DFT results

We ran r2SCAN on regular network Zn-O bond near the interface of a-InGaZn4O7 with an a-HfO2 overlayer (0.2 Å into the amorphous HfO2 from interface 1, total charge 0, reaction: among the atoms of Zn-O + HF, a step that breaks Zn-O, Zn-O, Hf-O, Hf-F, Hf-O, Hf-O, Hf-F, Hf-O and O-H and forms Ga-O, Hf-O, Hf-O, Hf-O, Hf-F, Hf-F and O-H) (remark: one path at one site in one model; not checked against measurements) and found that its initial-state energy on the reaction path, measured from the bare neutral site and isolated HF is -1.20 eV and its EFS − E(site⁰) − E(HF, gas) is -0.82 eV. We ran PBEsol on random substitution of silicon by hafnium in dihafnium silicide (space group I4/mcm) (6.2 per 100 lattice sites, or 19% of the Si sites) and found that its typical spacing from one silicon atom to the closest other silicon atom is 2.61 angstrom, its typical nearest-neighbor distance from Si to Hf is 2.72 angstrom and its typical spacing from one hafnium atom to the closest other hafnium atom is 2.89 angstrom. We ran CCSD(T)//ωB97X-D3(BJ) on gaseous ZrEt (name: ethylzirconium) (remark: not checked against measurements; a ground state's spin is unsure) and found that its vertical ionization energy is 6.20 eV, its adiabatic IP (cation undergoes rearrangement) is 5.97 eV, its vertical EA is 0.56 eV and its adiabatic electron affinity (AEA) is 0.65 eV. When an Al atom (bonded to 4 O at 1.73 to 1.84 Å; 3.1 Å from the defect's centre; 2.9 Å into the amorphous Al2O3 from the interface) at interstitial H (charge -1; 2.2 Å into the amorphous Al2O3 from the interface) in a stack of a-Al2O3-coated a-SiO2 is calculated with r2SCAN ΔSCF on HSE06 geometries (remark: atoms' shifts narrowly missed their lab check; one small model of the interface; includes a wider rearrangement of the stack; the frozen core made Al's shifts 12% off in test molecules), the Al 2p CLS vs. mean BE inside defect-free a-Al2O3 is 0.16 eV. We ran CCSD(T)//PBE0-D3(BJ) on the gas-phase reaction Al(CH3CH(CH2)CH3)2(MeCp) → Al(CH3CH(CH2)CH3)(CH3CHCH2)(MeCp) + CH3 (remark: not checked against measurements) and found that its enthalpy change for the reaction at 298 K is 335.4 kJ mol⁻¹. We ran r2SCAN+rVV10 on HF on Ge(100)-(2×1) where every dimer carries one SH on one atom and one H on the other, the SH always on the same side of the row (coverage 0.78 per nm², intact) and found that its deformation energy of the surface is 0.05 eV, its adsorbate deformation energy is 0.05 eV, its E_int between the deformed adsorbate and surface is -0.65 eV, its nonlocal dispersion contribution to the adsorption energy is -0.10 eV, its adsorption ΔZPE is 0.06 eV and its highest harmonic wavenumber of the adsorbate is 3172 cm^-1. When interstitial Ru in monoclinic hafnium oxide (space group P2_1/c) (in the lowest form on its migration path) is calculated with r2SCAN (remark: the supercell may bias an open shell's anisotropy; not checked against measurements), the P_min (q = +1, EF at VBM), lowest principal value of the elastic dipole tensor Pij (P > 0 for expansion) is 4.4 eV, the intermediate principal double-force moment of the defect (elastic dipole, positive = expansive), charge +1, Fermi level at the top of the valence band is 11.8 eV and the largest principal value of the elastic dipole tensor in charge state +1 with the Fermi level at the VBM (positive for lattice expansion) is 17.0 eV. We ran harmonic transition-state theory on r2SCAN+rVV10//rev-vdW-DF2 on cyclo[C(C)CHCHCHCH]* → CHCHCHCHCC* on Mo(110) (remark: the same calculation in rev-vdW-DF2 missed its lab check on barriers) and found that its base-10 logarithm of the forward reaction rate constant in s⁻¹ at 200 °C is 8.9, its base-10 logarithm of the forward reaction rate constant in s⁻¹ at 300 °C is 9.6, its base-10 logarithm of the forward reaction rate constant in s⁻¹ at 400 °C is 10.1 and its log10(k_−1/s⁻¹), reverse step, T = 300 °C is 3.4.